DFT results

Calculations on HgZnSeI2 (Cm) with r2SCAN meta-GGA yield a G of 9 GPa and a Young's modulus E of 24 GPa.

Calculations on AlWO5 (P2_1/c) with r²SCAN+rVV10 yield a volume per atom of 11 Å^3/atom.